DFT results

1. zinc-blende SiGe: r2SCAN calculated smallest valence-to-conduction band gap at the same k-point 2.129 eV